DFT results

With r²SCANh, we obtain for Si15BC16 (Cm) a formation energy from the elements of -0.23 eV per atom.
With r2SCAN, we obtain for tetragonal YbB4 (P4/mbm) a formation energy from the elements of -0.58 eV per atom.
With r2SCAN, we obtain for trigonal Zr3Ta2N6 (P-3m1) a formation energy from the elements of -1.50 eV per atom.
With r2SCAN, we obtain for cubic Zr4Ni4Sn3Sb (P-43m) a formation energy from the elements of -0.76 eV per atom.
Calculations on ZnBe4Se5 (P21) with r²SCAN+rVV10 yield a formation energy from the elements of -0.91 eV per atom.
With r2SCAN, we obtain for Na3FeCrV3O12 (Ia-3) a formation energy from the elements of -2.41 eV per atom.
Calculations on hexagonal Zn3WN4 (P6_3mc) with HSE06 yield a formation energy from the elements of -0.29 eV per atom.
With r2SCAN, we obtain for tetragonal Li6Ba8Mg2NF23 (I4/mmm) a formation energy from the elements of -3.65 eV per atom.
Calculations on tetragonal K2HgTiTe4 (I-42m) with r²SCAN+rVV10 yield a formation energy from the elements of -0.84 eV per atom.
Calculations on trigonal BiCoTeO6 (P-31c) with r2SCAN yield a formation energy from the elements of -1.27 eV per atom.
With r2SCAN, we obtain for HgIn31O48 (P-1) a formation energy from the elements of -1.79 eV per atom.
With r2SCAN, we obtain for rhombohedral Sc3Ti3N5 (R3m) a formation energy from the elements of -1.91 eV per atom.